Calculated properties

formula	space group	case	functional	remark	result
partially F-terminated AlN(0001) (three F to every four top Al atoms)	-	Cl atom (bonded to Al of the surface; accepting an H bond from F) of reacted HCl (split into Cl (on Al) and H (on F)), at a coverage of 1.00/nm²	r2SCAN on r2SCAN+rVV10 geometries	the slab has an unscreened polarization field; other products may be lower	ground-state partial charge on Cl from Bader analysis -0.69 e; net Bader charge of the core-ionized chlorine atom, core-hole charge included 0.06 e; increase in the adsorbate's Bader electron population with the core hole (an overestimate of the charge transfer) 0.26
ordered Ge$_{0.25}$Si$_{0.75}$	P$\bar{4}$m2, tetragonal	Hf atom occupying a Ge lattice site, chemically ordered alloy	r2SCAN meta-GGA	-	d$_{NN}$(Hf–Si) at q = 0 2.58 Å; displacement of Hf from the lattice site in charge state 0 0.10 Å
underdense amorphous InGaZnO$_4$ of density 5.24 g/cm³	-	Ga atom (bonded to 4 O; 3.73 Å from the defect) at interstitial H (charge +1; as a hydroxyl; nearest metals Ga at 2.4 Å, Zn at 2.5 Å, Ga at 2.7 Å, Ga at 3.4 Å and Zn at 3.5 Å)	r2SCAN meta-GGA	not checked against measurements; a learned potential made the glass; without the cell's charged background, about 0.2 eV higher per unit of positive charge; with the core hole its sign may differ	initial-state Ga 1s binding energy relative to the average for gallium in the defect-free film 0.44 eV; Ga 1s BE shift (initial state only, same atom, defective minus pristine) 0.00 eV
monoclinic HfO$_2$	-	Se atom occupying an O lattice site, O site with Hf coordination number 4 and average bond distance 2.20 Å, supercell moment 0 μB for charge +4, 1 μB for charge +3, metastable atomic arrangement for charge +3	DD-r2SCAN	it has rearranged away from the named sites; one charge is never the lowest (negative U); an unsure charge correction; the host also self-traps holes; such values missed their lab check	emission bandwidth at 0 K for hole capture by a center of charge +3 0.58 eV
an adlayer of CH3C on Al-terminated θ-CuAl2(001)	-	1.46 nm² cell	optB88-vdW//rev-vdW-DF2	not checked against measurements	integral formation energy per adsorbate at 0.7 nm⁻², CH$_4$(g)/H$_2$(g) references 1.39 eV; integral formation energy per adsorbate at 2.7 nm⁻², CH$_4$(g)/H$_2$(g) references 1.30 eV
amorphous InGaZnO$_4$ capped with amorphous SiO$_2$	-	model's 6 O atoms bonded to two In, one Ga and one Zn in the amorphous InGaZnO4 in a stack	PBEsol on HSE06 geometries	atoms' shifts narrowly missed their lab check; one small model of the interface	mean initial-state O 1s binding energy shift relative to the average in the amorphous InGaZnO$_4$ interior -0.20 eV; minimum initial-state ΔBE(O 1s) vs. mean line in the a-InGaZnO$_4$ interior -0.44 eV; maximum initial-state O 1s core-level shift relative to the mean line inside the amorphous InGaZnO$_4$ 0.02 eV
H$_3$O⁺-mediated Si–O bond hydrolysis in Si(OSiH$_3$)(OH)$_2$–OSiH$_3$ (SiO$_2$ cluster model) in aqueous solution	-	plus 3 explicit H2O, etchant conc. 1 M, proceeding associatively	ωB97M-V/SMD//B3LYP-D4	this method missed its lab check; probably too high, as the hydronium must stay beside the bond	electronic energy of the post-reaction complex with respect to the separated reactants -19.4 kJ mol⁻¹
dissociation of adsorbed Ir(C$_2$H$_4$) into adsorbed Ir and adsorbed C$_2$H$_4$ on the Ir(111) surface at an initial iodine coverage of 3.9 atoms/nm²	-	supercell area of 1.03 nm²	optB88-vdW//rev-vdW-DF2	this method puts whole depositions too far uphill	ΔE$_r$ (each adsorbed species calculated separately) 0.48 eV
GaSb	F-43m	interstitial Li at the intrinsic stacking fault on (111), charge +1	PBEsol on r2SCAN geometries	not checked against measurements	minimum segregation energy over sites in the planar fault, for the side of the polar fault on which the defect has the lower energy, negative if bound to the fault -0.009 eV; dopant segregation energy at the most favorable site near the fault, taken from the side of the polar fault with the lower dopant energy, negative values meaning segregation is favored -0.009 eV
bare Mo(110) versus amorphous Si3N4 with 4.3 NH2 and 4.3 NH per nm²	-	initial uptake of tricarbonyl(cycloheptatriene)molybdenum after the inhibitor (dimethylamino)trimethylsilane (100 Pa; a full layer wherever it stays), precursor at 10 Pa	transition-state theory on r2SCAN+rVV10 (no better than guessing on published processes)	this method missed its lab check on sticking probabilities; first steps on ideal surfaces, not a film's selectivity; one patch of a glass that a learned potential made; the slab has a lower form; this approach missed its lab check on selectivity; uptake on Mo(110) is rough	log10 of the relative uptake rate on Mo(110) versus Si$_3$N$_4$ at 150 °C 9.3; log10 of the relative uptake rate on Mo(110) versus Si$_3$N$_4$ at 250 °C 7.1; log10 of the relative uptake rate on Mo(110) versus Si$_3$N$_4$ at 350 °C 5.6
reaction Ru(chd)(CO)3* + O* → Ru(chd)(CO)2* + CO2* on Ru(0001) precovered with 7.5 O per nm²	-	1.59 nm² cell, chd: 1,3-cyclohexadiene	rev-vdW-DF2	the barrier may be too low, as DFT didn't follow the whole path; DFT didn't follow the whole path	transition-state Ru–C bond length for the bond being broken 2.99 Å; C-O bond length in the transition state (forming bond) 1.70 Å; transition-state imaginary-mode wavenumber with immobile slab atoms, sign dropped 512 cm⁻¹; net atomic Bader charges summed over the adsorbate in the transition state -1.21 e; ΔE$_{ZPE}$‡ for the forward reaction -0.04 eV
tungsten oxide (WO$_3$)	P2$_1$/c, monoclinic	P atom occupying a W lattice site	HSE06 hybrid DFT	not checked against measurements	highest stable charge q 3 e; lowest value of q among the stable charge states -1 e
platinum silicide (Pt$_2$Si)	I4/mmm, tetragonal	Pt_Si-V_Si pair	r2SCAN + transition-state theory with r2SCAN vibrations	this method missed its lab check on diffusion in compounds; a lower path may exist	base-10 logarithm of the c-axis defect diffusivity in cm²/s at 300 °C -24.1
bilayer of α-In2Se3-type Ga2Se3 (fourfold side up) on α-In2Se3-type Ga2Se3 (fourfold side down) sliding from AbBcA BcAaB to AbBcA CaBbC stacking	-	stacking notation starts at the bottom, capitals mark anions	r2SCAN+rVV10	not checked against measurements; rough, as the fitted sliding curve is poor; the shear stress is rough	peak interlayer shear stress (out of AbBcA BcAaB stacking) 341 MPa
reaction iPr-amd* → CH3CH(CH3)NC(CH2)NCH(CH3)CH3* + H* on Ni/Si-terminated NiSi(111)	-	iPr-amd: N,N'-diisopropylacetamidinate	RPBE//rev-vdW-DF2	not checked against measurements	ΔE$_r$ (each adsorbed species calculated separately) 0.14 eV
AlEt2Cl adsorbed on hydroxylated α-Al2O3(0001), with 15.3 bridging OH per nm²	-	non-dissociative adsorption, θ = 0.73 nm⁻²	RPBE-D3//r2SCAN+rVV10	not checked against measurements; counts from the monomer, though the vapour can be largely dimers	ΔE$_{ads}$ (negative means binding) -1.85 eV
the aqueous cleavage of the Si-Cl bond of SiCl3-Cl by OH⁻	-	3 further explicit waters, etchant at 1 mol/L, associative path	DLPNO-CCSD(T)/CBS//B3LYP-D4 plus ωB97M-V/SMD solvation	this method missed its lab check	maximum Gibbs energy rise from the reactants or any minimum to a later transition state at 25 °C 56.2 kJ mol⁻¹; log10 of the reaction rate per bond in 1/s from the Eyring equation at 25 °C with 1 M etchant 2.9
non-crystalline In–Ga–Zn oxide with [In]:[Ga]:[Zn] = 2:1:2	-	O atom (bonded to 1 In, 1 Ga and 1 Zn; 1.65 Å from the defect) at interstitial H (charge -1; as a hydroxyl; nearest metals Ga at 2.4 Å, Zn at 2.4 Å, Zn at 2.6 Å, Zn at 2.7 Å and Zn at 2.9 Å)	r2SCAN meta-GGA	such values missed their lab check; a learned potential made the glass; metals trap two of the electrons, and in HSE06 such forms are almost never as stable as charge +1; includes a lasting rearrangement of the glass	¹⁷O quadrupolar coupling constant C_Q 4.44 MHz; EFG tensor asymmetry 0.28
GaAs:S (F-43m, N_S = 6.9×10²⁰ cm⁻³, 3.12% of As sites)	-	r2SCAN cell size and shape kept as before doping, periodically spaced neutral dopants, local point group -43m	r2SCAN meta-GGA	not checked against measurements	average S nearest-neighbor distance 2.482 Å; S off-center displacement 0.00 Å; mean nearest-neighbour distance at the substitution site in the pristine host 2.454 Å
CaTiO$_3$ in the perovskite structure with 4 Y and 4 Al substituting for Ca and Ti, respectively, per 8 f.u.	-	one special quasirandom structure, stress-free, space group P1	r2SCAN+rVV10	not checked against measurements	effective coordination number of Y 7.7; maximum deviation of yttrium from its ideal crystallographic position 0.35 Å; mean bond distance around Ti 1.943 Å; min. Ti bond length 1.886 Å; effective coordination number of Ti 6; maximum deviation of titanium from its ideal crystallographic position 0.06 Å
gaseous RuCl(CO)3	-	name: tricarbonylchlororuthenium	binary-encounter-Bethe (BEB) theory on Hartree-Fock orbitals with an ωB97M-V threshold	not checked against measurements; Hartree-Fock's electronic state may differ from DFT's	peak electron-impact total ionization cross section (TICS) 15.4 Å²; electron kinetic energy at the ionisation cross-section peak (E$_{peak}$) 86 eV
dipolar dissociation (DD) channel e⁻ + Ru(CO)$_4$(PF$_3$) → [PF$_3$]⁻ + [Ru(CO)$_4$]⁺ + e⁻ (gas phase)	-	-	ωB97M-V//ωB97X-D3(BJ)	not checked against measurements	0 K thermochemical limit for the reaction 8.97 eV
amorphous SiO$_2$ surface bearing 4.1 OH groups per nm²	-	trichloro(cyclopentadienyl)hafnium adsorbed on a full inhibitor layer of acetic acid (bound by AcOH + OH* → C2H3O2* + H2O; 3.4 per nm²), less one molecule per cell,, 1.45 nm² supercell, gas pressure 10 Pa	transition-state theory on optB88-vdW//r2SCAN+rVV10	not checked against measurements; one patch of a glass that a learned potential made; the slab has a lower form; with estimated vibrations	common logarithm of the fraction of sites occupied by the intact molecule at equilibrium at 250 °C, disregarding reactions -4.3
organosilicate glass (SiCOH) with CH3/Si = 1 (Si$_{22}$C$_{22}$O$_{33}$H$_{66}$ model)	-	one Ar atom, at the bottleneck in one periodic cell, closest contact 2.53 Å between Ar of the gas and H of the glass, opening centred 1.66 Å from the nearest atom of the undisturbed structure	r2SCAN+rVV10	the glass is a bond-switching model; the gas only turns or shifts at the saddle; one of the path's saddles is unconfirmed, so the barrier may be too low	diffusion jump length λ 0.0 Å; maximum net host-atom displacement Δr$_{max}$ for the jump 1.8 Å; single-hop migration barrier from the shallower site (coarser settings) 0.09 eV; migration energy E$_m$ for that individual jump from its deeper side, computed with coarser settings 0.09 eV